DFT results

formula, system, method, remark, result
(101)-oriented α-cristobalite SiO₂ with 4.9 single surface silanol groups per square nanometer, "etch step (*O)3SnF + HF(g) + H2O(g) → (*O)2SnF2···*OH + H2O(g) (HF adding across the Sn-O back bond, with H2O as the proton's relay; Sn in place of the reacting Si atom), cell area 1.63 nm²", RPBE//r²SCAN+rVV10, not checked against measurements, "co-adsorption energy of both molecules before reaction (negative if bound) -0.55 eV; reaction energy (from the separated reactants to the separated products) -0.39 eV; reaction energy (from the separated reactants to the separated products, at the best site found) -0.46 eV; reaction energy (from the separated reactants to the adsorbed products, before desorption) -0.77 eV; desorption energy of the gaseous product 0.39 eV"
(110) surface of silicon with every outermost atom terminated by a single hydrogen atom, "etch step (*Si)(*SiH)SiF2 + HF(g) + H2O(g) → (*Si)SiF3 + *SiH2 + H2O(g) (HF breaking the Si-Si chain bond, with H2O as the proton's relay; once the site has reacted with 1 HF), cell area 1.25 nm²", r²SCAN+rVV10, not checked against measurements, "co-adsorption energy of both molecules before reaction (negative if bound) -0.84 eV; reaction energy (from the separated reactants to the separated products) -0.77 eV; reaction energy (from the separated reactants to the separated products, at the best site found) -0.92 eV; reaction energy (from the separated reactants to the adsorbed products, before desorption) -1.01 eV; desorption energy of the gaseous product 0.24 eV"
β-Si3N4(0001) with 6.0 NH2 and 6.0 NH per nm², "etch step (*N)2(*NH)SiH + HF(g) + H2O(g) → (*N)2(*NH)SiF + H2(g) + H2O(g) (HF replacing H, with H2O as the proton's relay), 1.50 nm² cell", r²SCAN+rVV10, not checked against measurements, "co-adsorption energy of both molecules before reaction (negative if bound) -1.35 eV; reaction energy (from the separated reactants to the separated products) -1.63 eV; reaction energy (from the separated reactants to the adsorbed products, before desorption) -2.15 eV; desorption energy of both gaseous products 0.52 eV"